Calculated properties

| Formula | Space group | System | Method | Remark | Surface formation energy [J m⁻²] |
|---|---|---|---|---|---|
| TiNb | P4/mmm | (110) surface, 14.5 Å film | r²SCAN+SOC | - | 2.14 |
| TiPd5Cu2 | I4/mmm | (100) surface, 9.8 Å film | DFT (r2SCAN) | - | 1.83 |
| V2FePt3 (010) | No. 65 | 5.7 Å slab | r²SCAN+rVV10 | not the ground state; doubtful: it includes the strain energy of another functional's geometry | 3.04 |
| Au3Ge2 (100) | No. 2 | 9.8 Å slab | hybrid DFT (HSE06) | doubtful: it includes the strain energy of another functional's geometry | 0.61 |